Gallium-site zinc in Pd₅GaP [P4/mmm, No. 123] (1 of 4 replaced) was studied in PBEsol, where its substitutional energy equals 0.53 eV.

Neutral vanadium on the yttrium site in scheelite-type YVO₄ [I4₁/a, No. 88] (cell size N_atoms = 24) was studied in PBEsol, where its calculated widest band gap in the vicinity of the Fermi level equals 1.680 eV and its calculated energy gap between occupied and unoccupied states equals 0.090 eV. When undoped YVO4 (I41/amd) is measured, the band gap is 3.7 eV (phosphor host, Eu activated).

The (100) surface of BaMg₅Ga₂ [Immm, No. 71] (film thickness 11.2 Å) was studied in mBEEF (remark: doubtful: it includes the strain energy of another functional's geometry), where its surface formation energy equals 0.80 J/m².

Within AM05, oxygen-site phosphorus in cubic ReO₃ [Pm3̄m, No. 221] (1 of 24 replaced) is found to have a N(E) within ~0.4 eV of E_F of 0.282 states/eV per atom.

Within HSE06, KCaSbI₆ [P312, No. 149] is found to have a calculated E_gap of 3.25 eV.

Within HISS, a two-dimensional structure of Mg₂Ga₂S₂Se₃ [P3̄m1, No. 164] (2 layers thick) is found to have a valence band maximum below the vacuum level of 5.66 eV.

TaRh₂Ni [P4/mmm, No. 123] was studied in LDA (VWN), where its N(E) within ~0.4 eV of E_F equals 0.679 states/eV per atom.

A neutral selenium-site vacancy (next to 1 Pt and 2 Sn) in a sheet of SnPtS₂Se₂ (relative to the pure elements, supercell of 36 atoms) was studied in PBEsol, where its formation energy equals 1.34 eV.

A thin film exposing the (001) face of YIr₄Ga₆ (approximately 9 Å thick, indexed in the ordered unit cell, with Cd on the outermost Ga sites) was studied in mBEEF, where its N(E) within ~0.2 eV of E_F equals 0.647 states/eV per atom.

Within SOGGA, the (110) surface of VRu₂Zn [Fm3̄m, No. 225] (film thickness 4.2 Å) (remark: doubtful: it includes the strain energy of another functional's geometry) is found to have a surface formation energy of 2.60 J/m².

The (110) surface of Pb₃SeTe₂ [P4/nmm, No. 129] (film thickness 9.6 Å) was studied in PBEsol, where its valence band maximum below the vacuum level equals 4.47 eV.

Cd₄SnSe₅ [C2/m, No. 12] was studied in HISS, where its N(E) within ~0.4 eV of E_F equals 0.062 states/eV per atom.

Within AM05, carbon-site silicon (next to 6 Nb) in TaNb₂MoC₂ [P3m1, No. 156] (1 of 8 replaced) (remark: doubtful: it includes the strain energy of another functional's geometry) is found to have a substitutional energy of 3.39 eV.

Within LDA, Fe substituting for Zn (site 1 of 3) in CdZn5Se6 [C222] (1 in 10) (remark: doubtful: it includes the strain energy of another functional's geometry) is found to have a substitutional energy of 1.97 eV.

Within BEEF-vdW, a neutral oxygen-site vacancy in YCu₆O₈ [Fm3̄m, No. 225] (relative to the pure elements, supercell of 60 atoms) (remark: doubtful: it includes the strain energy of another functional's geometry) is found to have a formation energy of 1.75 eV.

Within PBEsol, Zr₆GaBi₂ [P6̄2m, No. 189] is found to have a N(E) within ~0.2 eV of E_F of 0.379 states/eV per atom, a G_H of 54.41 GPa, a Young's modulus (Voigt–Reuss–Hill average) of 140.5 GPa, an elastic stiffness constant C11 of 190.5 GPa, an elastic stiffness constant C12 of 85.87 GPa and an elastic stiffness constant C13 of 79.71 GPa.

Within LDA, Cd₂Ge₂PAs₃ [C2, No. 5] (remark: doubtful: the k-points may have missed a band edge, or a crossing of bands) is found to have a calculated widest band gap in the vicinity of the Fermi level of 0.212 eV and a calculated energy gap between occupied and unoccupied states of 0.212 eV.

Germanium-site tin (9-fold site) in BaPd₆Ge₄ [P6̄m2, No. 187] (1 of 12 replaced) was studied in r2SCAN+rVV10, where its N(E) within ~0.4 eV of E_F equals 0.410 states/eV per atom.

The (001) surface of YZn₂Ge₂ [Cmcm, No. 63] (film thickness 6.0 Å) was studied in PBEsol, where its nearest-neighbor distance averaged over all atoms equals 2.650 Å, its film thickness measured between the outermost atomic centers equals 4.403 Å and its smallest interatomic separation equals 2.493 Å.

Within PBEsol, Mn substituting for Cu in Ti2Pt2NiCuAl2 [P-4m2] (1 in 4) is found to have a N(E) within ~0.4 eV of E_F of 0.587 states/eV per atom.

A neutral rubidium self-interstitial in RbHS [R3m, No. 160] (cell size N_atoms = 36) was studied in HSE06 (remark: doubtful), where its total spin moment m_s of the cell equals 1 μ_B.

Within WC, the (112̄0) surface of Y₂SSeH₂ [P3̄m1, No. 164] (film thickness 7.5 Å) is found to have an electron affinity (EA) of 3.20 eV.

Sc5PdGa4 [P4/mmm] was studied in WC (remark: doubtful: it includes the strain energy of another functional's geometry), where its enthalpy of formation equals -0.71 eV per atom.

Cd₉Al₂Zn₁₃O₂₄ [Cm, No. 8] (near configuration) was studied in r2SCAN, where its shortest Al···Al pair distance d_min equals 3.109 Å.